GGA-PBE gives tetragonal ZrO2 (ε_biax = -2.4% in the (110) plane) a conduction-band effective mass of 0.77 mₑ.
GGA-PBEsol predicts that Na2Cu2TeO6 (C2/m) (+1.5% uniaxial strain along [001]) (remark: doubtful) has a conduction-band effective mass of 5.03 mₑ.
PBE+U predicts that monoclinic Ag3Cu2Cl5 (C2/m) has a conduction-band effective mass of 0.39 mₑ.
GFN1-xTB (tight binding) predicts that trigonal ordered WSe1.75Te0.25 (P3m1) has a conduction-band effective mass of 0.57 mₑ.
PBEsol+D3(BJ) predicts that Ba2ZnS3 (P-6) has a conduction-band effective mass of 0.53 mₑ.
GGA-PBE gives monoclinic Cu2InAlO4 (C2/m) (-1% [100] uniaxial strain) a conduction-band effective mass of 0.54 mₑ.
AM05 predicts that Al2PAs (R3m) has a conduction-band effective mass of 0.32 mₑ.
GGA-PBE gives trigonal K2ZrWCl6 (P-3m1) a conduction-band effective mass of 0.09 mₑ.
TPSS predicts that orthorhombic Zn3SeTe2 (Imm2) has a conduction-band effective mass of 0.10 mₑ.
GGA-PBEsol predicts that rhombohedral ordered Cd0.5Zn0.5Te (R3m) has a conduction-band effective mass of 0.07 mₑ.
GGA-PBEsol gives monoclinic HfO2 (P21/c) a conduction-band effective mass of 1.25 mₑ.
GFN1-xTB (tight binding) predicts that orthorhombic ordered W0.25Mo0.75S2 (Imm2) (ε_biax = -1.2% in the (010) plane) (remark: doubtful: it relaxed to a cell whose proportions differ from the given one's by over 8%) has a conduction-band effective mass of 0.89 mₑ.
GGA-PBEsol predicts that monoclinic ordered Sn0.5Si0.5O2 (P21/c) (+2% [100] uniaxial strain) has a conduction-band effective mass of 0.28 mₑ.
GGA-PBEsol predicts that monoclinic Al6Sb5As (Pm) (+3% [100] uniaxial strain) has a conduction-band effective mass of 0.11 mₑ.
GGA-PBEsol gives orthorhombic ordered CdSe0.25Te0.75 (Pmm2) (ε_biax = -1.5% in the (100) plane) a conduction-band effective mass of 0.05 mₑ.
GGA-PBEsol predicts that GeSi3O8 (Pmmm) (-1% uniaxial strain along [001]) has a conduction-band effective mass of 0.43 mₑ.